Calculated properties

r²SCAN+rVV10 predicts that the (110) surface of Zn2SeTe in I-42d (6.2 Å film) has an ionization potential of 5.65 eV.